Simulation summary

LDA (VWN) gives the (110) surface of RuFe2Ni (P4/mmm) (8.4 Å film) a N(E) within ~0.2 eV of EF of 1.617 states/eV per atom, a spin polarization around the Fermi energy of -2.93 % and a largest on-site spin moment of 2.799 μB.

DFT (PBEsol) gives Cu2Al3(001) (#71) (20.8 Å film) a N(E) within ~0.2 eV of EF of 0.309 states/eV per atom.

DFT (PBE) gives CoNi2Al3 (#123) a N(E) within ~0.2 eV of EF of 0.486 states/eV per atom.

PBE+D3(BJ) gives a two-dimensional crystal of VAsBr (#156) (2 layers) a N(E) within ~0.2 eV of EF of 0.828 states/eV per atom, a spin polarization around the Fermi energy of 17.91 % and a largest on-site spin moment of 0.657 μB.

DFT (PBEsol) gives the (100) surface of MnP-type WP (Pnma) (11.4 Å film) a N(E) within ~0.2 eV of EF of 0.460 states/eV per atom.

DFT (LDA) gives a sheet of O1-CoO2 (P-3m1) (3 layers) a N(E) within ~0.2 eV of EF of 0.859 states/eV per atom, a spin polarization around the Fermi energy of -49.43 % and a largest on-site spin moment of 0.606 μB.

DFT (LDA) predicts that gallium(010) (#64) (7.6 Å film) (remark: doubtful) has a N(E) within ~0.2 eV of EF of 0.411 states/eV per atom.

DFT (PBE) predicts that the (100) surface of LaNiSi (I41md) (10.5 Å film) has a N(E) within ~0.2 eV of EF of 0.782 states/eV per atom.

DFT (PBE) predicts that face-centered cubic silver(111) (4.8 Å film) has a N(E) within ~0.2 eV of EF of 0.303 states/eV per atom.

DFT (PBE) predicts that alpha-iron(111) (10.6 Å film) has a N(E) within ~0.2 eV of EF of 1.151 states/eV per atom, a spin polarization around the Fermi energy of 8.69 % and a largest on-site spin moment of 2.806 μB.

WC predicts that tellurium (#221) has a N(E) within ~0.2 eV of EF of 0.575 states/eV per atom and a mean Fermi velocity ⟨vF⟩ of 15.65 10⁵ m/s.

DFT (PBEsol) predicts that zirconium monogermanide(001) (#225) (16.2 Å film) has a N(E) within ~0.2 eV of EF of 0.211 states/eV per atom.

DFT (PBEsol) gives ScCu2PS2(100) (#139) (7.3 Å film) a N(E) within ~0.2 eV of EF of 0.741 states/eV per atom.

DFT (PBEsol) predicts that the (0001) surface of rhombohedral Sb (R-3m) (18.4 Å film) (remark: doubtful: the k-mesh, or the interpolation on it, may be too coarse) has a N(E) within ~0.2 eV of EF of 0.112 states/eV per atom.

DFT (PBEsol) gives TaNbB2(010) (#38) (4.9 Å film) a N(E) within ~0.2 eV of EF of 0.741 states/eV per atom.

DFT (PBE) predicts that Nb (Im-3m) has a N(E) within ~0.2 eV of EF of 1.473 states/eV per atom and a mean Fermi velocity ⟨vF⟩ of 5.753 10⁵ m/s.

DFT (LDA) predicts that a two-dimensional crystal of VSnS2Se2 (#6) (1 layer) has a N(E) within ~0.2 eV of EF of 0.458 states/eV per atom and a spin polarization around the Fermi energy of 41.35 %.

DFT (LDA) predicts that Ni2SeTe (#99) has a N(E) within ~0.2 eV of EF of 0.840 states/eV per atom, a mean Fermi velocity ⟨vF⟩ of 3.875 10⁵ m/s, a polycrystalline shear modulus in the Voigt-Reuss-Hill approximation of 34.46 GPa, an E_Hill of 88.37 GPa, an elastic tensor component C11 of 121.4 GPa and an elastic tensor component C12 of 58.40 GPa.

DFT (LDA) predicts that Sc2Ni2Sn (#127) has a N(E) within ~0.2 eV of EF of 0.654 states/eV per atom.

DFT (PBEsol) gives TiSi2-type titanium digermanide a N(E) within ~0.2 eV of EF of 0.362 states/eV per atom.

DFT (PBE) gives Fe2Ni (#12) a N(E) within ~0.2 eV of EF of 0.805 states/eV per atom, a spin polarization around the Fermi energy of -36.42 % and a largest on-site spin moment of 2.644 μB.

LDA (VWN) predicts that molybdenum(110) (#229) (8.9 Å film) has a N(E) within ~0.2 eV of EF of 0.968 states/eV per atom.

DFT (PBE) gives PdAg3(11-20) (#187) (7.1 Å film) (remark: doubtful) a N(E) within ~0.2 eV of EF of 0.362 states/eV per atom.

DFT (PBE) gives the (010) surface of AuCu3Sn4 (C2/m) (6.4 Å film) a N(E) within ~0.2 eV of EF of 0.529 states/eV per atom.